DFT results

Calculations on the (11-20) surface of YScAl2N4 (space group R3m) (4.7 Å film) with r²SCAN yield an E_vac − E_CBM of 2.31 eV.